{"compound": "rhombohedral perovskite LaAlO3", "system": "H_i center, charge +1, C1 symmetry, local vibrational mode: the highest of 3, mainly a stretch of O-H", "method": "r2SCAN meta-GGA", "remark": "rough, as the stretch pulls hard on its neighbours", "change in harmonic wavenumber upon deuteration at the defect's H site [1/cm]": -891.7, "H/D wavenumber ratio in the harmonic approximation on deuteration of the defect": 1.372, "¹⁶O → ¹⁸O isotope shift of the harmonic frequency for an O atom 0.98 Å from the defect H atom [1/cm]": -11.1}
{"compound": "gaseous RhF5⁺", "system": "quartet, cation of: rhodium pentafluoride", "method": "ωB97X-D3(BJ)", "zero-point energy [eV]": 0.330, "smallest harmonic wavenumber [1/cm]": 129, "maximum harmonic vibrational wavenumber [1/cm]": 766}
{"compound": "amorphous mixed oxide of indium, gallium and zinc in the atomic proportions 5:1:6", "system": "O atom (neighbours Ga at 1.86 Å (which has 4 O), Zn at 2.03 Å (3 O), In at 2.15 Å (6 O), Zn at 2.45 Å (5 O); 3.5 Å from the defect) at an O vacancy holding one H (charge -1; as H on metal; the missing O was bonded to 2 In and 2 Zn; nearest metals Zn at 1.8 Å, In at 2.0 Å, Zn at 2.3 Å, In at 2.7 Å and In at 3.7 Å)", "method": "HSE06 on r²SCAN geometries", "remark": "such values missed their lab check; a learned potential made the glass; it may ionize in a larger cell; metals trap two of the electrons, and in HSE06 such forms are almost never as stable as charge +1", "oxygen-17 quadrupolar coupling C_Q [MHz]": 4.34, "asymmetry parameter of the nuclear quadrupole interaction": 0.74}
{"compound": "gaseous AlH(NEtMe2)", "system": "name: (ethyldimethylamine)hydridoaluminium", "method": "B2GP-PLYP-D3(BJ)//ωB97X-D3(BJ)", "remark": "not checked against measurements", "vertical ionisation energy (VIE) [eV]": 6.37, "adiabatic IP [eV]": 5.98}